crystal & case & method & remark & result \\
\hline
the second transition state in the aqueous cleavage of the Si-O bond of Si(CH3)F2-OSiH3 (a cluster model of a low-k organosilicate) by HF2⁻ & 3 further explicit waters, etchant at 1 mol/L, associative path; at this point: H transfer & ωB97M-V/SMD//B3LYP-D4 & the vibrations don't confirm a saddle & WBI(Si–O_leaving) 0.42; IAO charge on the central Si atom 1.93 e; intrinsic atomic orbital (IAO) charge of the departing oxygen -0.92 e \\
the first transition state in the aqueous cleavage of the Si-O bond of Si(OH)F2-OSi(OH)3 (a cluster model of SiO2) by HF with HCl & 3 further explicit waters, etchant at 1 mol/L, its parts already together, associative path; at this point: Si-F forms & ωB97M-V/SMD//B3LYP-D4 & - & WBI(Si–O_leaving) 0.72; IAO charge on the central Si atom 2.05 e; intrinsic atomic orbital (IAO) charge of the departing oxygen -1.02 e; forming-bond Si–F Wiberg index 0.19 \\
the first transition state in the aqueous cleavage of the Si-O bond of Si(GeH3)3-OH (a cluster model of SiGe) by water (helped by H3PO4) & 3 further explicit waters, etchant at 1 mol/L, associative path; at this point: Si-O forms and 2 H transfers & ωB97M-V/SMD//B3LYP-D4 & - & WBI(Si–O_leaving) 0.53; IAO charge on the central Si atom 0.52 e; intrinsic atomic orbital (IAO) charge of the departing oxygen -0.73 e; forming-bond Si–O Wiberg index 0.14 \\
Si(OH)$_{2}$F-OSi(OH)$_{3}$ cluster model of SiO$_{2}$ at the second transition state of Si–O cleavage by F⁻(aq) & 6 further explicit waters, etchant at 1 mol/L, associative path; at this point: Si-O breaks & ωB97M-V/SMD//B3LYP-D4 & - & WBI(Si–O_leaving) 0.13; IAO charge on the central Si atom 2.02 e; intrinsic atomic orbital (IAO) charge of the departing oxygen -1.06 e \\
third intermediate in the aqueous cleavage of the Si-O bond of SiF3-OHf(OH)3 (a cluster model of a silicate of Hf) by OH⁻ & 3 further explicit waters, etchant at 1 mol/L, associative path; at this point: adduct & ωB97M-V/SMD//B3LYP-D4 & - & WBI(Si–O_leaving) 0.44; IAO charge on the central Si atom 1.93 e; intrinsic atomic orbital (IAO) charge of the departing oxygen -0.83 e \\
first transition state in the aqueous cleavage of the Si-O bond of Si(OSiH3)(CH3)2-OSiH3 (a cluster model of a low-k organosilicate) by HF2⁻ with NH4⁺ & 3 further explicit waters, etchant at 1 mol/L, its parts already together, associative path; at this point: Si-F forms and H transfer & ωB97M-V/SMD//B3LYP-D4 & - & WBI(Si–O_leaving) 0.67; IAO charge on the central Si atom 1.69 e; intrinsic atomic orbital (IAO) charge of the departing oxygen -0.99 e; forming-bond Si–F Wiberg index 0.20 \\